Crystal & Case & Method & Remark & Initial-state Ga 1s core-level shift (CLS) from the mean Ga binding energy in the defect-free film [eV] & Initial-state Ga 1s core-level binding energy shift relative to the same atom in the defect-free structure [eV] \\
\hline
amorphous-phase InGaZnO$_{4}$ & Ga atom (bonded to 4 O; 3.03 Å from the defect) at an O vacancy (charge 0; the missing O was bonded to 2 In and 1 Ga; nearest metals In at 1.9 Å, In at 1.9 Å, Ga at 3.0 Å, In at 3.1 Å and Ga at 3.5 Å) & r2SCAN & not checked against measurements; a learned potential made the glass; with the core hole its sign may differ & 0.38 & 0.53 \\